Computed values

Task: estimate the r2SCAN result for CaZrCu2 [P4/mmm].
Answer: maximum sphere-projected spin moment 0.18 μ_B

Task: estimate the HSE06 result for BaCe2PdS5 [I4/mcm].
Answer: theoretical direct gap E_g^dir 0.48 eV, theoretical band gap including spin-orbit coupling 0.37 eV and theoretical SOC-corrected minimum direct gap 0.42 eV

Task: estimate the r2SCAN result for Ti2Mo5 [R-3m].
Answer: electric field gradient V_zz at Ti 0.37 ×10²¹ V/m², Ti quadrupolar asymmetry parameter η_Q 0.00, Ti quadrupolar coupling magnitude 2.20 MHz and highest zero-field quadrupole resonance frequency of the Ti nuclei 0.472 MHz

Q: What does r2SCAN give for LaPtGe2 [Immm]?
A: The real part of the relative permittivity at 633 nm is 5.2 and the imaginary relative permittivity (2nk) at 633 nm is 17.

Task: estimate the r²SCAN+rVV10 result for RbNpCl4 [C2/c].
Answer: valence band effective density of states N_v at 300 K 2e+20 cm⁻³, ΔE to next VB (same spin) 0.14 eV and energy offset to the valence-band maximum of the other spin channel 2.06 eV

Task: estimate the r2SCAN result for Na2CrTi2Se6 [P-1].
Answer: Cr 3d orbital occupancy per atom 4.7, VBM-referenced center of mass of the occupied Cr 3d partial DOS -2.64 eV, Ti 3d orbital occupancy per atom 2.6, VBM-referenced center of mass of the occupied Ti 3d partial DOS -2.78 eV, Se 4p orbital occupancy per atom 4.7 and VBM-referenced center of mass of the occupied Se 4p partial DOS -3.13 eV

Q: What does r2SCAN give for Mg3Pd12Pt [P4/mmm]?
A: The nearest-neighbour bond length d(Mg–Pd) is 2.76 angstrom, the closest Pd–Pd contact distance is 2.76 angstrom and the nearest-neighbour bond length d(Pd–Pt) is 2.76 angstrom.

Task: estimate the r2SCAN result for TiNb5 [Cmmm].
Answer: average Bader charge of Ti 0.92 e and average Bader charge of Nb -0.18 e

Task: estimate the r²SCAN+rVV10 result for TiTe5 [Cmcm] (remark: metallic, and in good metals electrons carry most of the heat).
Answer: ratio of bulk modulus to shear modulus 2.10, longitudinal sound velocity v_L 2.67 km s⁻¹, transverse speed of sound 1.44 km s⁻¹, average speed of sound 1.61 km s⁻¹, θ_D 151 K and minimum lattice thermal conductivity 0.31 W m-1 K-1

Task: estimate the r2SCAN result for Ti2MnCo3 [Cmmm].
Answer: fractional change in magnetic moment per fractional change in volume 1.12 and bulk modulus −V(∂P/∂V) 164 GPa

Q: What does r²SCAN+rVV10 give for Rb2TaOCl5 [I4mm]?
A: The valence-band separation E_v1 − E_v2 is 0.00 eV.

Task: estimate the r²SCAN+rVV10 result for SrCu2F8 [C2/m].
Answer: nearest-neighbour bond length d(Cu–F) 1.75 angstrom and nearest-neighbour bond length d(Sr–F) 2.41 angstrom